Formula	Case	Functional	Remark	Cr 3d weight in the hole orbital created by vertical ionization [%]	O 2p weight in the hole orbital created by vertical ionization [%]	Cr 4s weight in the hole orbital created by vertical ionization [%]	Weight of the vertical-ionisation hole orbital outside the span of the occupied free-atom shells [%]	√⟨r²⟩ of the orbital emptied upon vertical ionization [angstrom]
gaseous CrOBr	name: bromooxochromium	ωB97M-V//ωB97X-D3(BJ)	spin-contaminated	41	30	21	6	1.4